Calculated properties

compound  space group  theory  germanium electric field gradient (EFG) asymmetry parameter  absolute value of the nuclear quadrupole coupling constant of germanium [MHz]  highest-frequency Ge NQR line [MHz]
CaZnGe  #194  DFT (r2SCAN)  0.00  4.49  0.749